First-principles data

Calculations on BaCuScS3 (Cmcm) with DFT-r2SCAN yield a mean Bader charge (Ba) of 1.48 e, a mean Bader charge (Cu) of 0.44 e, a mean Bader charge (Sc) of 1.86 e and a mean Bader charge (S) of -1.26 e. With r²SCAN+rVV10, we obtain for C11H8F7N2O3PS (Pc) a mean Bader charge (F) of -0.76 e.